stannite Ag2CoSnS4 was studied in DFT-HSE06 (remark: not the ground state), where its largest on-site spin moment equals 2.594 μB.
TiTaO4 (space group I41md) was studied in DFT-HSE06, where its largest on-site spin moment equals 0.748 μB.
SrRhF6 (space group R-3) (constrained to the CaRhF6 lattice) was studied in DFT-r2SCAN, where its largest on-site spin moment equals 0.644 μB.
Cs2MoOF5 (space group I4mm) (-1.2% (001) biaxial strain) was studied in DFT-HSE06, where its largest on-site spin moment equals 0.534 μB, its ΔE vs. the undeformed cell equals 0.427 meV atom⁻¹ and its average of the two in-plane principal stresses (tension taken as positive) equals -0.261 GPa.
Gd3Sc3TeO12 (space group R3) was studied in SOGGA11 (remark: doubtful: it relaxed to a cell whose proportions differ from the given one's by over 8%), where its largest on-site spin moment equals 6.780 μB and its alloy formation enthalpy from the R-3 parent compounds Gd6TeO12 and Sc6TeO12 equals 17.80 meV atom⁻¹.
Within DFT-HSE06, EuY2O4I (space group P4/mmm) (constrained to the EuSb2O4I lattice) is found to have a largest on-site spin moment of 5.988 μB.
Within PBEsol+U, SrVO2 (space group C2/m) is found to have a largest on-site spin moment of 2.538 μB.
K2CoF2Br2 (space group C2/m) was studied in PBEsol+SOC, where its largest on-site spin moment equals 2.538 μB and its largest single-atom μ_orb (magnitude) equals 0.191 μB.
Within OFR2, antiperovskite Co3MgC is found to have a largest on-site spin moment of 0.427 μB.
K2VBr3F (space group Immm) (constrained to the K2VCl3F lattice) was studied in DFT-HSE06, where its largest on-site spin moment equals 2.381 μB.
CsVI6 (space group C2/m) was studied in PBEsol+SOC, where its largest on-site spin moment equals 1.329 μB and its largest single-atom μ_orb (magnitude) equals 0.011 μB.
Within BEEF-vdW, manganese disulfide (space group P-3m1) is found to have a largest on-site spin moment of 2.985 μB. In experiments on MnS2 (Pa-3), the ordered moment is 5 μB (for Mn, 4.2 K).